Computed values

trigonal LuCuNBr (P3m1, no. 156), constrained to the LuCuNI lattice / DFT (PBEsol) (remark: doubtful) / ⟨dNN⟩ (Br site, 3-fold coordination): 2.757 Å
monoclinic SnPbBr4 (P2/m, no. 10) / rev-vdW-DF2 / ⟨dNN⟩ (Br site, 3-fold coordination): 3.037 Å